First-principles data

compound; system; method; atomic spin population (Voronoi partitioning) [electrons]
Si; complex formed by a substitutional gallium dopant and the iron interstitial, charge +1, spin 2, about Cs symmetry, nucleus: Ga with 4 Si at 2.34 to 2.49 Å and 1 Fe at 2.43 Å, part of the defect, 2.43 Å from the atom with the most spin; r²SCAN on HSE06 geometries; 0.091